Calculated properties

## orthorhombic Cd2PbSnS4 [#65], on the lattice of Hg2PbSnS4
r2SCAN results
density of states within about 0.2 eV of the Fermi energy: 0.135 states/eV per atom

## HfPtSi2 [Pmc21], -3.6% biaxial strain in the (010) plane, other dimensions held
r2SCAN results
density of states within about 0.2 eV of the Fermi energy: 0.437 states/eV per atom
mean in-plane normal stress in the tension-positive convention: -12.66 GPa